Computed values

second TS of Si-N bond scission by the OH⁻ ion in aqueous solution (Si(OH)$_3$-N(SiH$_3$)$_2$ cluster model of silicon nitride), 3 further explicit waters, etchant at 1 mol/L, associative path; at this point: Si-N breaks and H transfer / ωB97M-V/SMD//B3LYP-D4 / WBI of the Si–N bond to the leaving group: 0.23 / charge of the central Si in Knizia's intrinsic atomic orbital scheme: 1.88 e / charge of the departing N atom in the intrinsic atomic orbital basis: -1.37 e
second transition state for Si-N bond cleavage in the silicon nitride cluster model Si(NH$_2$)(OH)$_2$-N(SiH$_3$)$_2$ by HF in water, 3 further explicit waters, etchant at 1 mol/L, associative path; at this point: H transfer / ωB97M-V/SMD//B3LYP-D4 / WBI of the Si–N bond to the leaving group: 0.48 / charge of the central Si in Knizia's intrinsic atomic orbital scheme: 1.87 e / charge of the departing N atom in the intrinsic atomic orbital basis: -1.16 e
transition state of the second step of aqueous silicon–nitrogen bond cleavage by HF2⁻ in the silicon nitride model compound Si(OH)3–NHSi(OH)3, 3 further explicit waters, etchant at 1 mol/L, associative path; at this point: Si-N breaks / ωB97M-V/SMD//B3LYP-D4 / WBI of the Si–N bond to the leaving group: 0.22 / charge of the central Si in Knizia's intrinsic atomic orbital scheme: 1.93 e / charge of the departing N atom in the intrinsic atomic orbital basis: -1.01 e
Si(SiH$_3$)(NH$_2$)$_2$-NHSiH$_3$ in water, before any attack on the bond shown by the dash / ωB97M-V/SMD//B3LYP-D4 / WBI of the Si–N bond to the leaving group: 0.77 / charge of the central Si in Knizia's intrinsic atomic orbital scheme: 1.38 e / charge of the departing N atom in the intrinsic atomic orbital basis: -1.19 e / highest occupied MO energy: -9.149 eV / ε$_{LUMO}$ (orbital may be diffuse): 0.913 eV
third intermediate in the aqueous cleavage of the Si-N bond of Si(NH2)2(OH)-NHSiH3 (a cluster model of silicon nitride) by NH3, 3 further explicit waters, etchant at 1 mol/L, associative path; at this point: adduct / ωB97M-V/SMD//B3LYP-D4 / WBI of the Si–N bond to the leaving group: 0.37 / charge of the central Si in Knizia's intrinsic atomic orbital scheme: 1.71 e / charge of the departing N atom in the intrinsic atomic orbital basis: -0.93 e
second intermediate in the aqueous cleavage of the Si-N bond of Si(NH2)2-NH in the ring Si(NH2)2NH(SiH2NH)2 (a cluster model of silicon nitride) by water, 3 further explicit waters, in pure water, associative path; at this point: adduct / ωB97M-V/SMD//B3LYP-D4 / WBI of the Si–N bond to the leaving group: 0.42 / charge of the central Si in Knizia's intrinsic atomic orbital scheme: 1.74 e / charge of the departing N atom in the intrinsic atomic orbital basis: -0.96 e / Wiberg bond order of the new Si–O bond: 0.80
third transition structure along the aqueous pathway for H$_2$SO$_4$-facilitated Si–N scission by water in silicon nitride modeled as a Si(NH$_2$)$_3$-NH$_2$ cluster, 3 further explicit waters, etchant at 1 mol/L, its parts already together, associative path; at this point: 2 H transfers / ωB97M-V/SMD//B3LYP-D4 / WBI of the Si–N bond to the leaving group: 0.45 / charge of the central Si in Knizia's intrinsic atomic orbital scheme: 1.75 e / charge of the departing N atom in the intrinsic atomic orbital basis: -0.77 e
second intermediate in the aqueous cleavage of the Si-N bond of Si(NHSiH3)2(NH2)-NHSiH3 (a cluster model of silicon nitride) by water, 3 further explicit waters, in pure water, associative path; at this point: adduct / ωB97M-V/SMD//B3LYP-D4 / WBI of the Si–N bond to the leaving group: 0.36 / charge of the central Si in Knizia's intrinsic atomic orbital scheme: 1.72 e / charge of the departing N atom in the intrinsic atomic orbital basis: -0.93 e / Wiberg bond order of the new Si–O bond: 0.90
intermediate that forms when the F⁻ ion cleaves the Si–N bond of an aqueous Si(CH$_3$)$_2$(NH$_2$)-NHSiH$_3$ cluster representing SiCN, 3 further explicit waters, etchant at 1 mol/L, associative path; at this point: adduct / ωB97M-V/SMD//B3LYP-D4 / WBI of the Si–N bond to the leaving group: 0.56 / charge of the central Si in Knizia's intrinsic atomic orbital scheme: 1.59 e / charge of the departing N atom in the intrinsic atomic orbital basis: -1.16 e / Wiberg bond order of the new Si–F bond: 0.32
the second transition state in the aqueous cleavage of the Si-N bond of Si(NHSiH3)2(NH2)-NH2 (a cluster model of silicon nitride) by acid hydrolysis with H3O⁺, 3 further explicit waters, etchant at 1 mol/L, associative path; at this point: H transfer / ωB97M-V/SMD//B3LYP-D4 / WBI of the Si–N bond to the leaving group: 0.73 / charge of the central Si in Knizia's intrinsic atomic orbital scheme: 1.72 e / charge of the departing N atom in the intrinsic atomic orbital basis: -1.00 e
intermediate 1 for Si-N cleavage of Si(NH$_2$)$_2$F-NHSiH$_3$ (Si3N4 cluster model) by NH$_3$ in aqueous solution, 3 further explicit waters, etchant at 1 mol/L, associative path; at this point: adduct / ωB97M-V/SMD//B3LYP-D4 / WBI of the Si–N bond to the leaving group: 0.72 / charge of the central Si in Knizia's intrinsic atomic orbital scheme: 1.78 e / charge of the departing N atom in the intrinsic atomic orbital basis: -1.18 e / Wiberg bond order of the new Si–O bond: 0.53
transition state of the second step of aqueous silicon–nitrogen bond cleavage by HF2⁻ in the silicon nitride model compound Si(NH2)3–NHSi(OH)3, 3 further explicit waters, etchant at 1 mol/L, associative path; at this point: 2 H transfers / ωB97M-V/SMD//B3LYP-D4 / WBI of the Si–N bond to the leaving group: 0.63 / charge of the central Si in Knizia's intrinsic atomic orbital scheme: 1.76 e / charge of the departing N atom in the intrinsic atomic orbital basis: -1.14 e
first intermediate of Si–N bond scission in Si(NH$_2$)$_3$-NHSi(CH$_3$)$_3$ (SiCN cluster model) by aqueous OH⁻, 3 further explicit waters, etchant at 1 mol/L, associative path; at this point: adduct / ωB97M-V/SMD//B3LYP-D4 / WBI of the Si–N bond to the leaving group: 0.70 / charge of the central Si in Knizia's intrinsic atomic orbital scheme: 1.69 e / charge of the departing N atom in the intrinsic atomic orbital basis: -1.14 e / Wiberg bond order of the new Si–O bond: 0.52
intermediate 1 for H$_3$PO$_4$-assisted Si-N hydrolysis of Si(NHSiH$_3$)$_2$(NH$_2$)-NH$_2$ (Si3N4 cluster model) in water, 3 further explicit waters, etchant at 1 mol/L, associative path; at this point: adduct / ωB97M-V/SMD//B3LYP-D4 / WBI of the Si–N bond to the leaving group: 0.77 / charge of the central Si in Knizia's intrinsic atomic orbital scheme: 1.71 e / charge of the departing N atom in the intrinsic atomic orbital basis: -1.00 e / Wiberg bond order of the new Si–O bond: 0.47
first transition state for Si–N bond cleavage in Si(OH)$_3$-NHSi(CH$_3$)$_3$ (SiCN cluster model) by H$_3$PO$_4$ in water, 3 further explicit waters, etchant at 1 mol/L, associative path; at this point: Si-O forms / ωB97M-V/SMD//B3LYP-D4 / WBI of the Si–N bond to the leaving group: 0.53 / charge of the central Si in Knizia's intrinsic atomic orbital scheme: 1.87 e / charge of the departing N atom in the intrinsic atomic orbital basis: -0.93 e / Wiberg index for the partially formed Si-O bond: 0.20
intermediate 1 for Si-N cleavage of SiF$_3$-NHSiH$_3$ (Si3N4 cluster model) by H$_3$PO$_4$ in aqueous solution, 3 further explicit waters, etchant at 1 mol/L, associative path; at this point: adduct / ωB97M-V/SMD//B3LYP-D4 / WBI of the Si–N bond to the leaving group: 0.80 / charge of the central Si in Knizia's intrinsic atomic orbital scheme: 1.96 e / charge of the departing N atom in the intrinsic atomic orbital basis: -1.20 e / Wiberg bond order of the new Si–O bond: 0.59
the second intermediate in the aqueous cleavage of the Si-N bond of Si(OH)3-NH2 (a cluster model of silicon nitride) by water (helped by NH3), 3 further explicit waters, etchant at 1 mol/L, associative path; at this point: adduct / ωB97M-V/SMD//B3LYP-D4 / WBI of the Si–N bond to the leaving group: 0.40 / charge of the central Si in Knizia's intrinsic atomic orbital scheme: 1.85 e / charge of the departing N atom in the intrinsic atomic orbital basis: -0.76 e
the fourth transition state in the aqueous cleavage of the Si-N bond of Si(NH2)3-NHSi(OH)3 (a cluster model of silicon nitride) by F⁻, 3 further explicit waters, etchant at 1 mol/L, associative path; at this point: H transfer / ωB97M-V/SMD//B3LYP-D4 / WBI of the Si–N bond to the leaving group: 0.41 / charge of the central Si in Knizia's intrinsic atomic orbital scheme: 1.78 e / charge of the departing N atom in the intrinsic atomic orbital basis: -0.97 e
Si(OH)$_2$F-NHSiH$_3$ in water, before any attack on the bond shown by the dash / ωB97M-V/SMD//B3LYP-D4 / WBI of the Si–N bond to the leaving group: 0.81 / charge of the central Si in Knizia's intrinsic atomic orbital scheme: 1.97 e / charge of the departing N atom in the intrinsic atomic orbital basis: -1.22 e / highest occupied MO energy: -10.157 eV / ε$_{LUMO}$ (orbital may be diffuse): 0.668 eV
first transition state for cleavage of the Si-N bond in the silicon nitride cluster model Si(OH)$_3$-NH$_2$ by aqueous HF$_2$⁻, 3 further explicit waters, etchant at 1 mol/L, associative path; at this point: Si-F forms / ωB97M-V/SMD//B3LYP-D4 / WBI of the Si–N bond to the leaving group: 0.50 / charge of the central Si in Knizia's intrinsic atomic orbital scheme: 1.90 e / charge of the departing N atom in the intrinsic atomic orbital basis: -0.78 e / Wiberg index for the partially formed Si-F bond: 0.14
second intermediate in the aqueous cleavage of the Si-N bond of Si(NH2)(OH)2-N(SiH3)2 (a cluster model of silicon nitride) by acid hydrolysis with H3O⁺, 3 further explicit waters, etchant at 1 mol/L, associative path; at this point: adduct / ωB97M-V/SMD//B3LYP-D4 / WBI of the Si–N bond to the leaving group: 0.67 / charge of the central Si in Knizia's intrinsic atomic orbital scheme: 1.82 e / charge of the departing N atom in the intrinsic atomic orbital basis: -1.35 e
fourth intermediate in the aqueous cleavage of the Si-N bond of Si(NH2)2F-NHSiH3 (a cluster model of silicon nitride) by water, 2 further explicit waters, in pure water, associative path; at this point: adduct / ωB97M-V/SMD//B3LYP-D4 / WBI of the Si–N bond to the leaving group: 0.39 / charge of the central Si in Knizia's intrinsic atomic orbital scheme: 1.80 e / charge of the departing N atom in the intrinsic atomic orbital basis: -0.93 e / Wiberg bond order of the new Si–O bond: 0.91
sixth transition state in the aqueous cleavage of the Si-N bond of Si(NH2)3-NHSiH3 (a cluster model of silicon nitride) by water (helped by H3PO4), 3 further explicit waters, etchant at 1 mol/L, associative path; at this point: Si-N breaks / ωB97M-V/SMD//B3LYP-D4 / WBI of the Si–N bond to the leaving group: 0.14 / charge of the central Si in Knizia's intrinsic atomic orbital scheme: 1.79 e / charge of the departing N atom in the intrinsic atomic orbital basis: -1.00 e
second transition state in the aqueous cleavage of the Si-N bond of Si(NH2)3-NHSiH3 (a cluster model of silicon nitride) by NH2OH (by its O), 3 further explicit waters, etchant at 1 mol/L, associative path; at this point: H transfer / ωB97M-V/SMD//B3LYP-D4 / WBI of the Si–N bond to the leaving group: 0.56 / charge of the central Si in Knizia's intrinsic atomic orbital scheme: 1.72 e / charge of the departing N atom in the intrinsic atomic orbital basis: -1.02 e
second transition state (TS2) on the pathway in which HF$_2$⁻ attacks Si(OH)$_3$-NHSi(CH$_3$)$_3$ (a cluster representing SiCN) in water and breaks its Si–N bond, 3 further explicit waters, etchant at 1 mol/L, associative path; at this point: Si-N breaks / ωB97M-V/SMD//B3LYP-D4 / WBI of the Si–N bond to the leaving group: 0.24 / charge of the central Si in Knizia's intrinsic atomic orbital scheme: 1.92 e / charge of the departing N atom in the intrinsic atomic orbital basis: -0.95 e
fifth transition state in the aqueous cleavage of the Si-N bond of Si(NH2)3-NHSi(OH)3 (a cluster model of silicon nitride) by water (helped by H3PO4), 3 further explicit waters, etchant at 1 mol/L, associative path; at this point: 2 H transfers / ωB97M-V/SMD//B3LYP-D4 / WBI of the Si–N bond to the leaving group: 0.68 / charge of the central Si in Knizia's intrinsic atomic orbital scheme: 1.72 e / charge of the departing N atom in the intrinsic atomic orbital basis: -1.21 e
intermediate in the aqueous cleavage of the Si-N bond of Si(OH)3-NH2 (a cluster model of silicon nitride) by H3PO4, 3 further explicit waters, etchant at 1 mol/L, associative path; at this point: adduct / ωB97M-V/SMD//B3LYP-D4 / WBI of the Si–N bond to the leaving group: 0.42 / charge of the central Si in Knizia's intrinsic atomic orbital scheme: 1.86 e / charge of the departing N atom in the intrinsic atomic orbital basis: -0.77 e
third transition state in the aqueous cleavage of the Si-N bond of Si(OSi(OH)3)(OH)2-NHSiH3 (a cluster model of nitride with silica on it) by water, 3 further explicit waters, in pure water, associative path; at this point: Si-N breaks / ωB97M-V/SMD//B3LYP-D4 / WBI of the Si–N bond to the leaving group: 0.18 / charge of the central Si in Knizia's intrinsic atomic orbital scheme: 1.91 e / charge of the departing N atom in the intrinsic atomic orbital basis: -0.97 e
first transition state in the aqueous cleavage of the Si-N bond of Si(SiH3)(NH2)2-NHSiH3 (a cluster model of silicon-rich nitride) by F⁻, 3 further explicit waters, etchant at 1 mol/L, associative path; at this point: Si-F forms / ωB97M-V/SMD//B3LYP-D4 / WBI of the Si–N bond to the leaving group: 0.73 / charge of the central Si in Knizia's intrinsic atomic orbital scheme: 1.37 e / charge of the departing N atom in the intrinsic atomic orbital basis: -1.19 e / Wiberg index for the partially formed Si-F bond: 0.15
aqueous Si(NH2)2-NH in the ring Si(NH2)2NH(SiH2NH)2, before any attack on the bond shown by the dash / ωB97M-V/SMD//B3LYP-D4 / WBI of the Si–N bond to the leaving group: 0.75 / charge of the central Si in Knizia's intrinsic atomic orbital scheme: 1.74 e / charge of the departing N atom in the intrinsic atomic orbital basis: -1.21 e / highest occupied MO energy: -9.247 eV / ε$_{LUMO}$ (orbital may be diffuse): 0.803 eV
second transition state in the aqueous cleavage of the Si-N bond of SiF3-N(SiH3)2 (a cluster model of silicon nitride) by HF with H3O⁺, 3 further explicit waters, etchant at 1 mol/L, its parts already together, associative path; at this point: H transfer / ωB97M-V/SMD//B3LYP-D4 / WBI of the Si–N bond to the leaving group: 0.62 / charge of the central Si in Knizia's intrinsic atomic orbital scheme: 2.02 e / charge of the departing N atom in the intrinsic atomic orbital basis: -1.22 e
first intermediate in the aqueous cleavage of the Si-N bond of Si(NHSiH3)2F-NHSiH3 (a cluster model of silicon nitride) by HF with H3O⁺, 3 further explicit waters, etchant at 1 mol/L, its parts already together, associative path; at this point: adduct / ωB97M-V/SMD//B3LYP-D4 / WBI of the Si–N bond to the leaving group: 0.52 / charge of the central Si in Knizia's intrinsic atomic orbital scheme: 1.83 e / charge of the departing N atom in the intrinsic atomic orbital basis: -0.93 e